Computed values

compound  symmetry  system  theory  remark  result
Cs₂NiBrCl₅  I4mm  -  PBEsol  -  Voigt–Reuss–Hill shear modulus 6.39 GPa; polycrystalline Young's modulus (Hill) 16.25 GPa; C11 22.60 GPa; C12 6.07 GPa
Y₃Te₂Se (100)  I4/mmm  8.4 Å slab  HSE06  -  calculated E_gap 0.00 eV
ScAuO3  Cmmm  neutral Li interstitial, 30-atom cell  LDA  -  total spin moment ms of the cell 0.999 μB; maximum local spin moment 0.419 μB
Ir₃CuZn₄ (100)  I4/mmm  4.2 Å slab  r²SCAN+SOC  doubtful: it includes the strain energy of another functional's geometry  E_surf 1.73 J m⁻²
Zr₃Ti₃SiAs₂ (10-10)  P-62m  6.0 Å slab  PBEsol  -  near-Fermi-level density of states (DOS, window half-width ≈ 0.2 eV) 1.230 states/eV per atom
Ni₈ZnSi₂ (010)  Immm  9.3 Å slab  rMS-RPBEl  doubtful: it includes the strain energy of another functional's geometry  E_surf 2.28 J m⁻²
Li2O  Fm-3m  As substituting for O, 1 in 16  MN15-L  -  total spin moment ms of the cell 1 μB
La4NiPd3Zn2  Cm  -  PBEsol  -  near-Fermi-level density of states (DOS, window half-width ≈ 0.4 eV) 0.758 states/eV per atom; Voigt–Reuss–Hill shear modulus 22.83 GPa; polycrystalline Young's modulus (Hill) 62.79 GPa; ω_max(Γ) of the simulation cell 183.5 cm^-1; formation energy referenced to the Immm phases of La₂Ni₂Zn and La₂Pd₂Zn 4.166 meV per atom; VRH Poisson's ratio 0.375
TiV₃Ru₂Si₄  Amm2  -  PET-OMat-S (machine-learned potential)  -  Voigt–Reuss–Hill shear modulus 102.2 GPa; polycrystalline Young's modulus (Hill) 256.9 GPa; ω_max(Γ) of the simulation cell 467.4 cm^-1; VRH Poisson's ratio 0.257; longitudinal acoustic velocity (polycrystalline average) 7.123 km/s; vt (polycrystal) 4.076 km/s
Zn4STe3  P1  neutral Te vacancy (site 2 of 3), 32-atom cell  r²SCAN  -  mean outward displacement of first-shell atoms from the defect site -0.332 Å; maximum displacement of a host atom from its unrelaxed position 0.784 Å
LiH₂N  -  two-dimensional (2D) nanosheet  HSEsol  -  CBM depth below vacuum 1.11 eV
InSb2Se  P-1  (010) surface, 14.0 Å film  BLYP  doubtful: it includes the strain energy of another functional's geometry  E_surf -0.26 J m⁻²
cesium hexafluoroplatinate(IV) (Cs₂PtF₆)  P-3m1  (11-20)-oriented surface, 9.3 Å slab  r²SCAN  -  ionization potential 6.48 eV
Pb₈Mg₂Te₅SSe₄  Amm2  -  SCAN+rVV10  doubtful: it includes the strain energy of another functional's geometry  formation energy referenced to the I4mm phases of Pb₄MgS₃Se₂ and Pb₄MgTe₃Se₂ 18.99 meV per atom
Ba₅Mg₄In₄  C2/m  -  OFR2  -  near-Fermi-level density of states (DOS, window half-width ≈ 0.4 eV) 0.827 states/eV per atom
CaAuAs  P63mc  (11-20) surface, 8.8 Å film  PBEsol  -  mean nearest-neighbour distance 2.652 Å; distance between the top and bottom atomic planes of the slab 7.077 Å; minimum interatomic distance 2.468 Å